{"compound": "Al- and V-codoped o-Hf0.5Zr0.5O2 (Pca2₁), Al at 9.38% and V at 9.38% of the cation sublattice", "system": "stress-free, one quasi-random Hf13Zr13Al3V3O64 cell, single domain, axis 1 the long one and 3 along the polarization as counted from fluorite", "method": "LDA", "remark": "not checked against measurements", "piezoelectric charge coefficient (d31) [pm/V]": -2.0, "piezoelectric charge coefficient (d32) [pm/V]": -5.6, "piezoelectric charge coefficient (d15) [pm/V]": -10.0, "piezoelectric charge coefficient (d24) [pm/V]": 9.0}
{"compound": "Si- and Ti-codoped o-ZrO2 (Pca2₁), Si at 3.12% and Ti at 3.12% of the cation sublattice", "system": "stress-free, one quasi-random Zr30SiTiO64 cell, single domain, axis 1 the long one and 3 along the polarization as counted from fluorite", "method": "r²SCAN", "remark": "not checked against measurements; the polar phase is strongly distorted", "piezoelectric charge coefficient (d31) [pm/V]": -0.4, "piezoelectric charge coefficient (d32) [pm/V]": -4.5, "piezoelectric charge coefficient (d15) [pm/V]": -4.5, "piezoelectric charge coefficient (d24) [pm/V]": 19.6}